Calculated properties

compound	case	functional	remark	result
gas-phase reaction As(CF3)Cl2 → AsCl2 + CF3	-	a collision-limit estimate on PBE0-D3(BJ)	not checked against measurements	log10 of the upper-bound first-order rate constant (s⁻¹) in the high-pressure limit at 200 °C -5.2; log10 of the upper-bound first-order rate constant (s⁻¹) in the high-pressure limit at 300 °C -1.0; log10 of the upper-bound first-order rate constant (s⁻¹) in the high-pressure limit at 400 °C 2.0
gas-phase reaction ZnCl(OiPr) → Zn(OiPr) + Cl	-	a collision-limit estimate on r2SCAN-D4//PBE0-D3(BJ)	not checked against measurements	log10 of the upper-bound first-order rate constant (s⁻¹) in the high-pressure limit at 200 °C -31.0; log10 of the upper-bound first-order rate constant (s⁻¹) in the high-pressure limit at 300 °C -22.6; log10 of the upper-bound first-order rate constant (s⁻¹) in the high-pressure limit at 400 °C -16.8
gas-phase reaction InCl2(NMe2) → InCl2 + NMe2	-	a collision-limit estimate on ωB97M-V//PBE0-D3(BJ)	not checked against measurements	log10 of the upper-bound first-order rate constant (s⁻¹) in the high-pressure limit at 200 °C -6.0; log10 of the upper-bound first-order rate constant (s⁻¹) in the high-pressure limit at 300 °C -1.5; log10 of the upper-bound first-order rate constant (s⁻¹) in the high-pressure limit at 400 °C 1.6
gas-phase reaction RhCp(C2H4)2 → Rh(C2H4)2 + Cp	-	a collision-limit estimate on r2SCAN-D4//PBE0-D3(BJ)	not checked against measurements	log10 of the upper-bound first-order rate constant (s⁻¹) in the high-pressure limit at 200 °C -17.0; log10 of the upper-bound first-order rate constant (s⁻¹) in the high-pressure limit at 300 °C -10.6; log10 of the upper-bound first-order rate constant (s⁻¹) in the high-pressure limit at 400 °C -6.1
gas-phase reaction TeMe(iPr) → TeMe + iPr	-	a collision-limit estimate on ωB97M(2)//PBE0-D3(BJ)	not checked against measurements; spin-orbit coupling is treated only roughly	log10 of the upper-bound first-order rate constant (s⁻¹) in the high-pressure limit at 200 °C -4.5; log10 of the upper-bound first-order rate constant (s⁻¹) in the high-pressure limit at 300 °C -0.4; log10 of the upper-bound first-order rate constant (s⁻¹) in the high-pressure limit at 400 °C 2.4
gas-phase reaction BeBr2 → BeBr + Br	-	a collision-limit estimate on CCSD(T)//PBE0-D3(BJ)	not checked against measurements	log10 of the upper-bound first-order rate constant (s⁻¹) in the high-pressure limit at 200 °C -35.1; log10 of the upper-bound first-order rate constant (s⁻¹) in the high-pressure limit at 300 °C -26.2; log10 of the upper-bound first-order rate constant (s⁻¹) in the high-pressure limit at 400 °C -19.9
gas-phase reaction SnMe3(OH) → SnMe2(OH) + Me	-	a collision-limit estimate on CCSD(T)//PBE0-D3(BJ)	not checked against measurements	log10 of the upper-bound first-order rate constant (s⁻¹) in the high-pressure limit at 200 °C -13.7; log10 of the upper-bound first-order rate constant (s⁻¹) in the high-pressure limit at 300 °C -8.1; log10 of the upper-bound first-order rate constant (s⁻¹) in the high-pressure limit at 400 °C -4.2
gas-phase reaction PCl2(hmds) → PCl2 + hmds	hmds: bis(trimethylsilyl)amido	a collision-limit estimate on ωB97M-V//PBE0-D3(BJ)	not checked against measurements	log10 of the upper-bound first-order rate constant (s⁻¹) in the high-pressure limit at 200 °C -18.9; log10 of the upper-bound first-order rate constant (s⁻¹) in the high-pressure limit at 300 °C -11.9; log10 of the upper-bound first-order rate constant (s⁻¹) in the high-pressure limit at 400 °C -7.1
the gas-phase reaction AlH2(SiH3) → AlH(SiH3) + H	-	a collision-limit estimate on ωB97M-V//PBE0-D3(BJ)	not checked against measurements	log10 of the upper-bound first-order rate constant (s⁻¹) in the high-pressure limit at 200 °C -22.3; log10 of the upper-bound first-order rate constant (s⁻¹) in the high-pressure limit at 300 °C -15.6; log10 of the upper-bound first-order rate constant (s⁻¹) in the high-pressure limit at 400 °C -10.9
gas-phase reaction Cu(OMe) → Cu + OMe	-	a collision-limit estimate on r2SCAN-D4//PBE0-D3(BJ)	not checked against measurements	log10 of the upper-bound first-order rate constant (s⁻¹) in the high-pressure limit at 200 °C -10.9; log10 of the upper-bound first-order rate constant (s⁻¹) in the high-pressure limit at 300 °C -6.2; log10 of the upper-bound first-order rate constant (s⁻¹) in the high-pressure limit at 400 °C -2.9
gas-phase reaction VMe4 → VMe3 + Me	-	a collision-limit estimate on CCSD(T)//PBE0-D3(BJ)	not checked against measurements; a large T1 diagnostic	log10 of the upper-bound first-order rate constant (s⁻¹) in the high-pressure limit at 200 °C -7.4; log10 of the upper-bound first-order rate constant (s⁻¹) in the high-pressure limit at 300 °C -2.9; log10 of the upper-bound first-order rate constant (s⁻¹) in the high-pressure limit at 400 °C 0.2
gas-phase reaction GeF3(OH) → GeF3 + OH	-	a collision-limit estimate on PBE0-D3(BJ)	not checked against measurements	log10 of the upper-bound first-order rate constant (s⁻¹) in the high-pressure limit at 200 °C -28.3; log10 of the upper-bound first-order rate constant (s⁻¹) in the high-pressure limit at 300 °C -20.3; log10 of the upper-bound first-order rate constant (s⁻¹) in the high-pressure limit at 400 °C -14.7
gas-phase reaction SiMe3(GeH3) → SiMe3 + GeH3	-	a collision-limit estimate on PBE0-D3(BJ)	not checked against measurements	log10 of the upper-bound first-order rate constant (s⁻¹) in the high-pressure limit at 200 °C -15.4; log10 of the upper-bound first-order rate constant (s⁻¹) in the high-pressure limit at 300 °C -9.6; log10 of the upper-bound first-order rate constant (s⁻¹) in the high-pressure limit at 400 °C -5.5
the gas-phase reaction CrO2Me2 → CrO2Me + Me	-	a collision-limit estimate on ωB97M(2)//PBE0-D3(BJ)	not checked against measurements	log10 of the upper-bound first-order rate constant (s⁻¹) in the high-pressure limit at 200 °C -11.0; log10 of the upper-bound first-order rate constant (s⁻¹) in the high-pressure limit at 300 °C -5.9; log10 of the upper-bound first-order rate constant (s⁻¹) in the high-pressure limit at 400 °C -2.3
gas-phase reaction NbCl4(NMe2) → NbCl4 + NMe2	-	a collision-limit estimate on ωB97M-V//PBE0-D3(BJ)	not checked against measurements	log10 of the upper-bound first-order rate constant (s⁻¹) in the high-pressure limit at 200 °C -5.8; log10 of the upper-bound first-order rate constant (s⁻¹) in the high-pressure limit at 300 °C -1.5; log10 of the upper-bound first-order rate constant (s⁻¹) in the high-pressure limit at 400 °C 1.6
the gas-phase reaction Ge(OSiMe3)4 → Ge(OSiMe3)3 + OSiMe3	-	a collision-limit estimate on ωB97M(2)//PBE0-D3(BJ)	not checked against measurements	log10 of the upper-bound first-order rate constant (s⁻¹) in the high-pressure limit at 200 °C -31.9; log10 of the upper-bound first-order rate constant (s⁻¹) in the high-pressure limit at 300 °C -22.7; log10 of the upper-bound first-order rate constant (s⁻¹) in the high-pressure limit at 400 °C -16.3
gas-phase reaction FeCp2 → FeCp + Cp	-	a collision-limit estimate on CCSD(T)//PBE0-D3(BJ)	not checked against measurements; a ground state's spin is unsure; a large T1 diagnostic	log10 of the upper-bound first-order rate constant (s⁻¹) in the high-pressure limit at 200 °C -30.3; log10 of the upper-bound first-order rate constant (s⁻¹) in the high-pressure limit at 300 °C -21.0; log10 of the upper-bound first-order rate constant (s⁻¹) in the high-pressure limit at 400 °C -14.5
the gas-phase reaction [SnF4]2 → 2 SnF4	-	a collision-limit estimate on PBE0-D3(BJ)	not checked against measurements	log10 of the upper-bound first-order rate constant (s⁻¹) in the high-pressure limit at 200 °C 10.5; log10 of the upper-bound first-order rate constant (s⁻¹) in the high-pressure limit at 300 °C 11.7; log10 of the upper-bound first-order rate constant (s⁻¹) in the high-pressure limit at 400 °C 12.6
gas-phase reaction PbBr2 → PbBr + Br	-	a collision-limit estimate on CCSD(T)//PBE0-D3(BJ)	not checked against measurements; spin-orbit coupling is treated only roughly	log10 of the upper-bound first-order rate constant (s⁻¹) in the high-pressure limit at 200 °C -14.5; log10 of the upper-bound first-order rate constant (s⁻¹) in the high-pressure limit at 300 °C -9.2; log10 of the upper-bound first-order rate constant (s⁻¹) in the high-pressure limit at 400 °C -5.5
the gas-phase reaction IrCp(vtms)(CO) → IrCp(vtms) + CO	vtms: vinyltrimethylsilane	a collision-limit estimate on ωB97M-V//PBE0-D3(BJ)	not checked against measurements	log10 of the upper-bound first-order rate constant (s⁻¹) in the high-pressure limit at 200 °C -4.5; log10 of the upper-bound first-order rate constant (s⁻¹) in the high-pressure limit at 300 °C -0.6; log10 of the upper-bound first-order rate constant (s⁻¹) in the high-pressure limit at 400 °C 2.1
gas-phase reaction SnMe3(tBu) → SnMe3 + tBu	-	a collision-limit estimate on PBE0-D3(BJ)	not checked against measurements	log10 of the upper-bound first-order rate constant (s⁻¹) in the high-pressure limit at 200 °C -5.7; log10 of the upper-bound first-order rate constant (s⁻¹) in the high-pressure limit at 300 °C -1.2; log10 of the upper-bound first-order rate constant (s⁻¹) in the high-pressure limit at 400 °C 2.0
gas-phase reaction SiF3I → SiF2I + F	-	a collision-limit estimate on PBE0-D3(BJ)	not checked against measurements	log10 of the upper-bound first-order rate constant (s⁻¹) in the high-pressure limit at 200 °C -51.0; log10 of the upper-bound first-order rate constant (s⁻¹) in the high-pressure limit at 300 °C -38.9; log10 of the upper-bound first-order rate constant (s⁻¹) in the high-pressure limit at 400 °C -30.5
gas-phase reaction NbI → Nb + I	-	a collision-limit estimate on r2SCAN-D4//PBE0-D3(BJ)	not checked against measurements; spin-orbit coupling is treated only roughly	log10 of the upper-bound first-order rate constant (s⁻¹) in the high-pressure limit at 200 °C -18.4; log10 of the upper-bound first-order rate constant (s⁻¹) in the high-pressure limit at 300 °C -12.7; log10 of the upper-bound first-order rate constant (s⁻¹) in the high-pressure limit at 400 °C -8.7
gas-phase reaction [TaI5]2 → 2 TaI5	-	a collision-limit estimate on ωB97M-V//PBE0-D3(BJ)	not checked against measurements	log10 of the upper-bound first-order rate constant (s⁻¹) in the high-pressure limit at 200 °C 12.6